SiH₄* → SiH₃* + H* on F-precovered, Si-terminated tetragonal MoSi₂(112) (9.7 F/nm²) (surface cell area 1.24 nm²) was studied in harmonic transition-state theory on r²SCAN+rVV10//rev-vdW-DF2 (remark: the same calculation in rev-vdW-DF2 missed its lab check on clean surfaces' barriers; the surface itself rearranges; the barrier may be too high, as the path starts above the reactants' lowest state; the layer rearranges into a higher form than its reference, and a lower one may exist; may include a further rebuilding of the surface), where its lg(k_fwd/s⁻¹) at 200 °C equals 1.0, its lg(k_fwd/s⁻¹) at 300 °C equals 2.9, its lg(k_fwd/s⁻¹) at 400 °C equals 4.2 and its base-10 logarithm of the per-site reverse rate constant in s⁻¹ at 300 °C and unit coverages equals 4.0.

Within harmonic transition-state theory on r²SCAN+rVV10//rev-vdW-DF2, the reaction Ru(acac)2(CO)₂* → Ru(CH₃C(O)CHC(CH₂)O)(acac)(CO)₂* + H* on Ru(0001) precovered with 13.2 Al per nm² (1.59 nm² cell, acac: acetylacetonate) (remark: the same calculation in rev-vdW-DF2 missed its lab check on clean surfaces' barriers; the surface itself rearranges; the search may have missed a lower arrangement of the layer; may be too fast, as any rise to the separated fragments isn't counted) is found to have a lg(k_fwd/s⁻¹) at 200 °C of -2.0, a lg(k_fwd/s⁻¹) at 300 °C of 0.8, a lg(k_fwd/s⁻¹) at 400 °C of 2.7 and a log10 of the reactive uptake coefficient per gas-surface collision at T = 300 °C of 0.0.

Ir(CH₂CHCH₂)₃(ads) → Ir(CH₂CHCH₂)₂(CH₂CHCH)(ads) + H(ads) on the Ir(111) surface was studied in harmonic transition-state theory on RPBE//rev-vdW-DF2 (remark: the reactant is unbound in this method, so this means little), where its lg(k_fwd/s⁻¹) at 200 °C equals 5.0, its lg(k_fwd/s⁻¹) at 300 °C equals 6.3 and its lg(k_fwd/s⁻¹) at 400 °C equals 7.2.

the reaction cyclo[C(CH)CHCHCHCH]* + O* → cyclo[C(C)CHCHCHCH]* + OH* on Rh(100) was studied in harmonic transition-state theory on optB88-vdW//rev-vdW-DF2 (remark: the same calculation in rev-vdW-DF2 missed its lab check on barriers), where its log₁₀(k_1/s⁻¹), forward step, per site with θ = 1 for each adsorbed reactant, T = 200 °C equals 1.7, its log₁₀(k_1/s⁻¹), forward step, per site with θ = 1 for each adsorbed reactant, T = 300 °C equals 3.6, its log₁₀(k_1/s⁻¹), forward step, per site with θ = 1 for each adsorbed reactant, T = 400 °C equals 5.0 and its base-10 logarithm of the per-site reverse rate constant in s⁻¹ at 300 °C and unit coverages equals 3.4.

the reaction Pt(CH3)3(Cp)* → Pt(CH3)3* + (Cp)* on Si-terminated PtSi(011) (axes b < a < c) precovered with 17.7 Pt per nm² (surface cell area 1.58 nm²) was studied in harmonic transition-state theory on RPBE//rev-vdW-DF2 (remark: an adsorbed state may be short-lived; the barrier may be far too high, as the path may not begin at the reactant's lowest pose; the surface itself rearranges; may be too fast, as any rise to the separated fragments isn't counted), where its lg(k_fwd/s⁻¹) at 200 °C equals 4.1, its lg(k_fwd/s⁻¹) at 300 °C equals 5.5 and its lg(k_fwd/s⁻¹) at 400 °C equals 6.5.

the reaction AlH3(N(CH3)3)* → AlH2(N(CH3)3)* + H* on Al/Co-terminated CoAl(110) precovered with 6.6 Cl per nm² (surface cell area 0.91 nm²) was studied in harmonic transition-state theory on rev-vdW-DF2 (remark: this method missed its lab check on clean surfaces' barriers; the layer rearranges into a higher form than its reference, and a lower one may exist; may be too fast, as any rise to the separated fragments isn't counted), where its lg(k_fwd/s⁻¹) at 200 °C equals 11.6, its lg(k_fwd/s⁻¹) at 300 °C equals 11.9, its lg(k_fwd/s⁻¹) at 400 °C equals 12.1 and its log10 of the reactive uptake coefficient at 300 °C, excluding site blocking by the layer equals 0.0.

Within harmonic transition-state theory on RPBE//rev-vdW-DF2, the dissociation of adsorbed CHCC into adsorbed CCC and H on the Co/Si-terminated CoSi₂(110) surface is found to have a lg(k_fwd/s⁻¹) at 200 °C of -1.4, a lg(k_fwd/s⁻¹) at 300 °C of 1.2, a lg(k_fwd/s⁻¹) at 400 °C of 3.1 and a base-10 logarithm of the per-site reverse rate constant in s⁻¹ at 300 °C and unit coverages of 8.3.

the reaction CCCHC(C)O* → CHCC* + CCO* on Al/Cu-terminated η2-CuAl(001) (axes b < c < a) was studied in harmonic transition-state theory on optB88-vdW//rev-vdW-DF2 (remark: the same calculation in rev-vdW-DF2 missed its lab check on barriers; the surface itself rearranges; a much lower path may exist), where its lg(k_fwd/s⁻¹) at 200 °C equals -1.4, its lg(k_fwd/s⁻¹) at 300 °C equals 1.4 and its lg(k_fwd/s⁻¹) at 400 °C equals 3.3.